{"formula": "ScHf3N4", "sg": "Pm-3m", "case": "face: (5 1 1)", "xc": "r2SCAN", "proportion of the equilibrium crystal habit covered by {511} faces [%]": 2}